First-principles data

| Crystal | Space group | System | Functional | Heat of mixing [meV atom⁻¹] | Solid-solution interaction parameter W [eV per shared site] | net spin moment m<sub>s</sub> [Bohr magnetons per atom] | Volumetric mass density [g/cm^3] | V/V<sub>Vegard</sub> − 1 [%] |
|---|---|---|---|---|---|---|---|---|
| InGdO<sub>3</sub> | Ia-3 | disordered solid solution | r²SCAN | 44.2 | 0.442 | 0.00 | 7.37 | 0.3 |